1. Na$_{3}$Pr(BO$_{3}$)$_{2}$ (space group P2$_{1}$/c, no. 14): r2SCAN modulus of elasticity in shear 29.2 GPa, modulus of elasticity 76.3 GPa, Poisson coefficient 0.31, mass per unit volume 3.65 g cm⁻³, hydrostatic bulk modulus 64.3 GPa, A^U 1.1
2. Cs$_{3}$HSe$_{2}$O$_{8}$ phase III: r2SCAN modulus of elasticity in shear 10.2 GPa, modulus of elasticity 26.5 GPa, Poisson coefficient 0.30, mass per unit volume 4.16 g cm⁻³, hydrostatic bulk modulus 21.5 GPa, A^U 1.0
3. Y$_{6}$BiP$_{4}$ (space group Cmcm, no. 63): r2SCAN+rVV10 modulus of elasticity in shear 47.8 GPa, modulus of elasticity 119 GPa, Poisson coefficient 0.25, mass per unit volume 5.25 g cm⁻³, hydrostatic bulk modulus 78.7 GPa, A^U 0.27
4. W$_{3}$Ru$_{3}$Ir$_{2}$ (space group Pmmm, no. 47): r2SCAN modulus of elasticity in shear 186 GPa, modulus of elasticity 472 GPa, Poisson coefficient 0.27, mass per unit volume 17.7 g cm⁻³, hydrostatic bulk modulus 346 GPa, A^U 0.56
5. KAu(N$_{3}$)$_{4}$ (space group C2/c, no. 15): r2SCAN modulus of elasticity in shear 5.2 GPa, modulus of elasticity 13.9 GPa, Poisson coefficient 0.35, mass per unit volume 3.12 g cm⁻³, hydrostatic bulk modulus 13.5 GPa, A^U 5.7
6. La$_{3}$RhPd$_{2}$In$_{2}$Sn (space group Amm2, no. 38): r2SCAN modulus of elasticity in shear 28.3 GPa, modulus of elasticity 76.3 GPa, Poisson coefficient 0.35, mass per unit volume 8.37 g cm⁻³, hydrostatic bulk modulus 84.2 GPa, A^U 0.28
7. ordered LaTe$_{0.75}$S$_{0.25}$ (space group R$\bar{3}$m, no. 166): r2SCAN+rVV10 modulus of elasticity in shear 29.1 GPa, modulus of elasticity 75.9 GPa, Poisson coefficient 0.31, mass per unit volume 6.40 g cm⁻³, hydrostatic bulk modulus 65.0 GPa, A^U 4.0
8. YSn (space group Cmcm): r2SCAN modulus of elasticity in shear 37.4 GPa, modulus of elasticity 95.3 GPa, Poisson coefficient 0.27, mass per unit volume 6.26 g cm⁻³, hydrostatic bulk modulus 69.7 GPa, A^U 1.9
9. LaAgAl (space group C2/m, no. 12): r2SCAN modulus of elasticity in shear 28.3 GPa, modulus of elasticity 73.6 GPa, Poisson coefficient 0.30, mass per unit volume 6.22 g cm⁻³, hydrostatic bulk modulus 60.9 GPa, A^U 0.48
10. TaV3C (space group Pnma): r2SCAN modulus of elasticity in shear 137 GPa, modulus of elasticity 346 GPa, Poisson coefficient 0.27, mass per unit volume 9.47 g cm⁻³, hydrostatic bulk modulus 247 GPa, A^U 0.01
11. Ti$_{2}$CoSi$_{2}$ (space group P4/mbm, no. 127): r2SCAN modulus of elasticity in shear 123 GPa, modulus of elasticity 299 GPa, Poisson coefficient 0.22, mass per unit volume 5.15 g cm⁻³, hydrostatic bulk modulus 177 GPa, A^U 0.22
12. K$_{4}$SnSe$_{4}$ (space group Pnma, no. 62): r2SCAN+rVV10 modulus of elasticity in shear 9.1 GPa, modulus of elasticity 23.1 GPa, Poisson coefficient 0.28, mass per unit volume 3.21 g cm⁻³, hydrostatic bulk modulus 16.0 GPa, A^U 0.82; vs experiment: K4SnSe4 (orthorhombic): density 3.13 g/cm³ (single crystal, calculated from X-ray cell)
13. Sr2Pd6SnB (space group R-3m): r2SCAN modulus of elasticity in shear 34.5 GPa, modulus of elasticity 92.5 GPa, Poisson coefficient 0.34, mass per unit volume 8.01 g cm⁻³, hydrostatic bulk modulus 96.6 GPa, A^U 0.31
14. lead titanate (PbTiO$_{3}$) (space group P2$_{1}$/m, no. 11): r2SCAN+rVV10 modulus of elasticity in shear 30.1 GPa, modulus of elasticity 77.5 GPa, Poisson coefficient 0.29, mass per unit volume 7.24 g cm⁻³, hydrostatic bulk modulus 39.2 GPa, A^U 8.1; vs experiment: PbTiO3 (P4mm): Young's modulus 81 GPa (298 K), density 7.94 g/cm³; PbTiO3 (tetragonal perovskite, P4mm): Poisson's ratio 0.2, bulk modulus 82.4 GPa (298 K, Birch-Murnaghan fit with K0' fixed at 4, high-pressure X-ray diffraction)
15. LiSc3Cl8 (space group R-3m): r2SCAN+rVV10 modulus of elasticity in shear 12.7 GPa, modulus of elasticity 32.0 GPa, Poisson coefficient 0.27, mass per unit volume 2.61 g cm⁻³, hydrostatic bulk modulus 20.7 GPa, A^U 2.3
16. BaPdCu$_{5}$P$_{2}$ (space group P4/mmm, no. 123): r2SCAN modulus of elasticity in shear 25.5 GPa, modulus of elasticity 69.0 GPa, Poisson coefficient 0.36, mass per unit volume 6.94 g cm⁻³, hydrostatic bulk modulus 79.5 GPa, A^U 5.6
17. Fr$_{2}$NaCoH$_{6}$ (space group P$\bar{3}$m1, no. 164): r2SCAN modulus of elasticity in shear 8.1 GPa, modulus of elasticity 20.1 GPa, Poisson coefficient 0.25, mass per unit volume 4.77 g cm⁻³, hydrostatic bulk modulus 13.2 GPa, A^U 2.5
18. Nb2PdIn (space group Pmma): r2SCAN modulus of elasticity in shear 50.2 GPa, modulus of elasticity 136 GPa, Poisson coefficient 0.35, mass per unit volume 9.51 g cm⁻³, hydrostatic bulk modulus 153 GPa, A^U 0.38
19. C17H18O2 (space group P21): r2SCAN+rVV10 modulus of elasticity in shear 3.4 GPa, modulus of elasticity 9.4 GPa, Poisson coefficient 0.37, mass per unit volume 1.28 g cm⁻³, hydrostatic bulk modulus 12.0 GPa, A^U 8.2
20. Ti$_{6}$O$_{2}$N (space group Pnnm, no. 58): r2SCAN modulus of elasticity in shear 133 GPa, modulus of elasticity 326 GPa, Poisson coefficient 0.23, mass per unit volume 5.07 g cm⁻³, hydrostatic bulk modulus 199 GPa, A^U 0.04
21. Y$_{2}$Au$_{3}$Al$_{4}$Si$_{2}$ (space group Cmmm, no. 65): r2SCAN modulus of elasticity in shear 50.8 GPa, modulus of elasticity 132 GPa, Poisson coefficient 0.30, mass per unit volume 7.41 g cm⁻³, hydrostatic bulk modulus 112 GPa, A^U 0.23
22. ScCu$_{2}$AgGa$_{2}$ (space group P$\bar{3}$m1, no. 164): r2SCAN modulus of elasticity in shear 46.0 GPa, modulus of elasticity 120 GPa, Poisson coefficient 0.31, mass per unit volume 7.49 g cm⁻³, hydrostatic bulk modulus 103 GPa, A^U 0.43
23. PZT 75/25 (Pb$_{4}$Zr$_{3}$TiO$_{12}$) (space group P1, no. 1): r2SCAN modulus of elasticity in shear 36.0 GPa, modulus of elasticity 94.7 GPa, Poisson coefficient 0.32, mass per unit volume 7.92 g cm⁻³, hydrostatic bulk modulus 81.6 GPa, A^U 5.2
24. CuPtF$_{6}$ (space group P$\bar{1}$, no. 2): r2SCAN modulus of elasticity in shear 20.2 GPa, modulus of elasticity 52.9 GPa, Poisson coefficient 0.31, mass per unit volume 6.40 g cm⁻³, hydrostatic bulk modulus 42.3 GPa, A^U 4.0
25. Zr$_{2}$Ta$_{3}$Ru (space group P6$_{3}$/mmc, no. 194): r2SCAN modulus of elasticity in shear 75.2 GPa, modulus of elasticity 198 GPa, Poisson coefficient 0.32, mass per unit volume 11.9 g cm⁻³, hydrostatic bulk modulus 179 GPa, A^U 0.09
26. Cu2Cr3HfSe8 (space group R-3m): r2SCAN modulus of elasticity in shear 29.9 GPa, modulus of elasticity 79.6 GPa, Poisson coefficient 0.33, mass per unit volume 6.22 g cm⁻³, hydrostatic bulk modulus 78.1 GPa, A^U 0.03
27. TaIr3Al2 (space group P4/mmm): r2SCAN modulus of elasticity in shear 149 GPa, modulus of elasticity 377 GPa, Poisson coefficient 0.27, mass per unit volume 15.8 g cm⁻³, hydrostatic bulk modulus 270 GPa, A^U 0.08
28. bromophenylboronic acid (C$_{6}$H$_{6}$BBrO$_{2}$) (space group P$\bar{1}$, no. 2): r2SCAN+rVV10 modulus of elasticity in shear 6.0 GPa, modulus of elasticity 15.5 GPa, Poisson coefficient 0.28, mass per unit volume 1.93 g cm⁻³, hydrostatic bulk modulus 10.9 GPa, A^U 2.8
29. PuHI$_{2}$ (space group R3m, no. 160): r2SCAN+rVV10 modulus of elasticity in shear 16.2 GPa, modulus of elasticity 40.0 GPa, Poisson coefficient 0.24, mass per unit volume 7.46 g cm⁻³, hydrostatic bulk modulus 22.6 GPa, A^U 3.0
30. Ni2VTe2Se (space group P21/m): r2SCAN+rVV10 modulus of elasticity in shear 18.1 GPa, modulus of elasticity 45.7 GPa, Poisson coefficient 0.26, mass per unit volume 6.52 g cm⁻³, hydrostatic bulk modulus 26.3 GPa, A^U 3.7
31. ZrFe$_{2}$Zn$_{20}$ (space group Fd$\bar{3}$m, no. 227): r2SCAN modulus of elasticity in shear 53.1 GPa, modulus of elasticity 136 GPa, Poisson coefficient 0.28, mass per unit volume 7.66 g cm⁻³, hydrostatic bulk modulus 104 GPa, A^U 0.17
32. La$_{8}$IrPt$_{3}$Te$_{4}$ (space group R$\bar{3}$m, no. 166): r2SCAN+rVV10 modulus of elasticity in shear 25.8 GPa, modulus of elasticity 68.4 GPa, Poisson coefficient 0.33, mass per unit volume 8.15 g cm⁻³, hydrostatic bulk modulus 64.9 GPa, A^U 0.36